Computed values

HSE06 predicts that Cd3HgZn3Te7 (space group R3m) has a calculated maximum gap around the Fermi energy of 1.177 eV and a calculated occupied-unoccupied gap of 1.177 eV. r²SCAN gives a (010)-cut slab of Fe2P2O7 (iron(II) diphosphate) (~12 Å thick, outermost Fe replaced by Co) an ionization potential (IP) of 4.5 eV. AM05 predicts that the (111) facet of L12 PtCu3 (t_film = 4.2 Å) (remark: doubtful) has a DOS near EF (about ±0.2 eV) of 0.420 states/eV per atom. PBEsol gives the (11-20) surface of BaTlAs (space group P3m1) (9.2 Å film) a calculated band gap Eg of 0.7 eV.